Simulation summary

Within r2SCAN, Sc3RhCo2 [#139] (under 3 GPa) is found to have a magnetic moment of 0.1 Bohr magnetons per atom.

Within r2SCAN+rVV10, Mn3NbFe2 [#123] is found to have a magnetic moment of 2.3 Bohr magnetons per atom.

Within HSE06, NiB2O4 [C2/c] (spins up-down-up-down) is found to have a magnetic moment of 0.0 Bohr magnetons per atom.

Within HSE06, ScBi3Ru2O9 [#12] (under 10 GPa) is found to have a magnetic moment of 0.1 Bohr magnetons per atom.

MnCu2 [#62] was studied in BEEF-vdW, where its magnetic moment equals 0.0 Bohr magnetons per atom.

Na2AuCoO4 [#6] (under 2 GPa) was studied in r2SCAN, where its magnetic moment equals 0.0 Bohr magnetons per atom.

MnFe4Co4Ni [P4mm] (-1.5% uniaxial strain along [110]) was studied in PBEsol, where its magnetic moment equals 1.3 Bohr magnetons per atom.

Within LDA, Hg4MnSe4Te [#82] is found to have a magnetic moment of 0.5 Bohr magnetons per atom.

Within TASK, Fe3Al2Si [P-3m1] (+2% biaxial strain in the (0001) plane) (remark: doubtful: the run may have ended in a false, metastable or unconverged electronic or spin state) is found to have a magnetic moment of 0.8 Bohr magnetons per atom.

In experiments on unstrained LaFeO3 (orthorhombic perovskite, Pnma), the saturation moment per atom is 0.0088 μB (single crystal, in a saturating field, weak ferromagnetic moment of canted antiferromagnet, bulk). rhombohedral LaFeO3 [R-3c] (-2% uniaxial strain along [11-20]) was studied in LDA, where its magnetic moment equals 0.8 Bohr magnetons per atom.

MnFeS2 [P-4m2] (-1% biaxial strain in the (001) plane) was studied in TM (remark: not the ground state; doubtful), where its magnetic moment equals 0.3 Bohr magnetons per atom.

Fe4Co2SiGe [#115] was studied in optPBE-vdW, where its magnetic moment equals 1.2 Bohr magnetons per atom.

Within r2SCAN, FePt6Ni [#123] (biaxial ε∥ = +2%, (001) plane) is found to have a magnetic moment of 0.3 Bohr magnetons per atom.

BaPbScTiO6 [F-43m] was studied in revTPSS, where its magnetic moment equals 0.0 Bohr magnetons per atom.

Mo3InO9 [#183] (uniaxial [0001] strain of +1.2%) was studied in HSE06, where its magnetic moment equals 0.1 Bohr magnetons per atom.

TaNi7 [#225] was studied in PBEsol+SOC (remark: doubtful), where its magnetic moment equals 0.1 Bohr magnetons per atom.